r2SCAN gives NaBaLuF6 (P1, No. 1) a cell volume per atom of 18 Å^3/atom.

PBE, from the optical spectrum predicts that ordered Ba0.5Sr0.5Tl3 (P4/mmm, No. 123) (wavelength: 633, thickness: 10) has a Drude plasma energy ħω_p of 5.95 eV.